First-principles data

Formula; Space group; Case; Method; Remark; Result
F-Si(100) surface (2×1, 1 F on each dimer atom); -; "etch step (*Si)2(*SiF)SiF → the surface without it + SiF2(g) (SiF2 leaving, with its neighbour's F; doped with As; As in place of a subsurface Si, two bonds from the site), supercell cross-section 1.18 nm²"; HSE06-D3(BJ)//r2SCAN+rVV10; "for the first to leave a perfect terrace; for very heavy doping, and the dopant's effect is uncertain by about 0.1 eV; its electronic state is in doubt; its k-points omit Γ, so the gap may be too wide"; "calculated HOMO–LUMO gap of the thin slab after the step (including surface states, any gaseous product removed) 0.41 eV; vacuum-referenced energy of the slab's highest occupied state after reaction and desorption of any volatile product -5.92 eV; position of the slab's lowest empty electronic level after the step and loss of any gaseous product (vacuum level set to zero) -5.51 eV"
elementary step RuOF4* → RuOF3* + F* on B-covered Ru(0001) with 23.6 preadsorbed B atoms per nm²; -; cell cross-section 1.02 nm^2; RPBE//rev-vdW-DF2; "the layer has a lower arrangement that the search missed; the search may have missed a lower arrangement of the layer"; transition-state energy relative to the gas-phase reactant -3.32 eV
α-cristobalite SiO2(101) with 4.9 single silanols per nm²; -; band of the antisymmetric deformation of CH3 bonded to N (8 modes per cell) at the reacting site after the step O-SiMe3* + SiH(NMe2)3 → O-SiH(NMe2)2* + SiMe3(NMe2) (earlier: SiMe3(NMe2) binds at O-H and loses NMe2 as HNMe2), 1.6 nm² cell; rev-vdW-DF2; "not checked against measurements; the product may have lower forms"; integrated IR absorption intensity per cell, polarised along the surface normal 19 km/mol
clean Mo(110) surface; -; band of the umbrella of CH3 bonded to Si (one mode per cell) at the reacting site before the step F* + SiMe3* → SiMe3F (earlier: SiMe3F dissociates at its bond to F), supercell cross-section 1.1 nm²; DFT (PBEsol); not checked against measurements; integrated IR absorption intensity per cell, polarised along the surface normal 2.5 km/mol
AlInP2; No. 115; hafnium substitutional on indium (Hf_In); r2SCAN with HSE06 band edges; "a further charge may be stable; this method missed its lab check"; "maximum stable charge state, q_max 1 e; lowest stable charge state q 0.00 e"
H interstitial in amorphous Ga-Sn-Zn-O (Ga:Sn:Zn = 1:2:4); -; averaged across sites; DD-PBE0; "a learned potential made the glass; not checked against measurements; a larger cell would probably lower r2SCAN's barrier at some sites"; lowest elementary-step barrier for H leaving a metal to become a hydroxyl, charge -1 0.95 eV
antiferroelectric ZrPbO3; -; platinum at an interstitial site (Pt_i); r2SCAN with HSE06 band edges; "a lower state may be missing; spin-orbit coupling matters here, and is left out; less sure for a partly filled d or f shell; a charge may not be stable; the host's gap is unsure"; "transition level (+3/+4) above E_v 0.95 eV; transition level (+3/+4) below E_c 2.91 eV; triple donor level (+2/+3) above E_v 1.10 eV; triple donor level (+2/+3) below E_c 2.76 eV"
Si–N bond cleavage by H3PO4 at SiF2-NH in the SiF2NH(SiH2NH) ring (silicon nitride cluster model) in aqueous solution; -; 3 additional explicit water molecules, 1 M etchant, associative mechanism; ωB97M-V/SMD//B3LYP-D4; "this method missed its lab check; no saddle was found, so a constrained structure stands in for it"; electronic energy of the first saddle point (Si–O bond formation) measured from the separated reactants -18.3 kJ mol⁻¹